{"formula": "ordered Rb0.5K0.5Cl", "sg": "Fm-3m, No. 225", "xc": "SOGGA", "wavenumber of the lowest-lying optical phonon at the Brillouin zone centre (negative if imaginary) [cm-1]": 95.71, "mean electronic dielectric constant ε∞": 2.733, "zero-frequency electronic refractive index (directional average)": 1.653, "refractive index difference ne − no": 0.000}
{"formula": "PbSn", "sg": "R-3m", "xc": "DFT (r2SCAN)", "wavenumber of the lowest-lying optical phonon at the Brillouin zone centre (negative if imaginary) [cm-1]": 20.59}